Simulation summary

compound & symmetry & functional & result \\
\hline
orthorhombic thallium calcium chloride & Cmcm & r²SCAN+rVV10 & mean atoms-in-molecules (AIM) basin volume for Tl 29.7 Å³; mean atoms-in-molecules (AIM) basin volume for Ca 13.0 Å³; mean atoms-in-molecules (AIM) basin volume for Cl 31.7 Å³ \\
hexagonal Al$_{5}$InCa$_{3}$Ba$_{2}$ & P$\bar{6}$m2 & DFT (r2SCAN) & mean atoms-in-molecules (AIM) basin volume for Ba 30.9 Å³; mean atoms-in-molecules (AIM) basin volume for Ca 16.6 Å³; mean atoms-in-molecules (AIM) basin volume for In 57.3 Å³; mean atoms-in-molecules (AIM) basin volume for Al 28.5 Å³ \\